compound, symmetry, system, method, result
NiAuIn2, R3m, -, r2SCAN meta-GGA, mean density of states in a window of roughly ±0.2 eV centred on EF 0.470 states/eV per atom; average Fermi velocity 6.510 10⁵ m/s
NaSbSe2, R-3m, "(11-20) plane strained biaxially by +1.5%, remaining dimensions unchanged", PBEsol+D3(BJ), strain energy 3.485 meV per atom; average of the two in-plane principal stresses (tension taken as positive) 1.451 GPa
AgF2H, P63/mmc, -, GGA-PBEsol, electron effective mass 0.55 m_e
Zr3Au, P4/mmm, -, GGA-PBEsol, Debye temperature from elastic constants 270.8 K
Pt5In, C2/m, -, HSE06 hybrid DFT, mean atomic volume 15.8 Å3/atom
FeSi2, P4/mmm, "+2% uniaxial strain along [001], other dimensions held", GGA-PBEsol, wavenumber of the lowest-lying optical phonon at the Brillouin zone centre (negative if imaginary) 223.3 cm⁻¹
Rb2TlRhF6, Fm-3m, -, HSE06 hybrid DFT, calculated minimum direct energy gap 4.439 eV
ScGeIO6, P312, -, HISS, mean atomic volume 13.0 Å3/atom
Au2AgZn, P4/mmm, at 3 GPa, r2SCAN meta-GGA, mean density of states in a window of roughly ±0.2 eV centred on EF 0.255 states/eV per atom; average Fermi velocity 11.13 10⁵ m/s
LaPtSn, P-6m2, "(11-20) plane strained biaxially by -3.6%, remaining dimensions unchanged", PET-MAD-S 1.6 (machine-learned potential), wavenumber of the lowest-lying optical phonon at the Brillouin zone centre (negative if imaginary) 61.53 cm⁻¹
MgMnCr4Se8, F-43m, -, HSE06 hybrid DFT, formation energy per atom -1.00 eV per atom
Rb2NbMnF6, Fm-3m, -, GGA-PBEsol, wavenumber of the lowest-lying optical phonon at the Brillouin zone centre (negative if imaginary) 51.48 cm⁻¹